| crystal | case | method | remark | result |
|---|---|---|---|---|
| Q³ α-cristobalite SiO$_2$(101) surface (4.9 SiOH nm⁻²) | band of the symmetric C-H stretch of CH2 bonded to C and Si (one mode per cell) at the reacting site after the step O-H* + Si(nPr)Cl3 → O-Si(nPr)Cl2* + HCl, in-plane cell area of 1.6 nm² | rev-vdW-DF2 | such values missed their lab check in r2SCAN+rVV10; the product may have lower forms | vibrational frequency in the harmonic approximation 2919 cm⁻¹ |
| otherwise H-covered Si(110) | band of the bend of SiH bonded to Ge and two Si (2 modes per cell) at the reacting site after the step Si2H6(g) → Si2H5* + H* (at two bonded surface atoms (bare Ge and bare Ge)), 1.3 nm² cell | PBEsol | the product may have lower forms | mean harmonic wavenumber weighted by IR intensity 590 cm⁻¹ |
| (0001)-oriented β-Si$_3$N$_4$ with 6.0 NH$_2$ and 6.0 NH surface species per nm² | band of the rock of CH3 bonded to C (the lower in wavenumber of 2 such; 2 modes per cell) at the reacting site after the step N-H* + Hf(MeCp)2Me(OMe) → N-Hf(MeCp)2(OMe)* + CH4, in-plane cell area of 1.5 nm² | rev-vdW-DF2 | such values missed their lab check in r2SCAN+rVV10; the product may have lower forms | mean harmonic wavenumber weighted by IR intensity 962 cm⁻¹ |
| hydroxylated m-HfO$_2$(001) with 7.6 bridging OH/nm² | band of the O-H stretch of weakly hydrogen-bonded OH bonded to two Hf (2 modes per cell) at the reacting site after the step O-H* + HfCl4 → O-HfCl3* + HCl, in-plane cell area of 1.1 nm² | rev-vdW-DF2 | such values missed their lab check in r2SCAN+rVV10; the product may have lower forms | mean harmonic wavenumber weighted by IR intensity 3612 cm⁻¹ |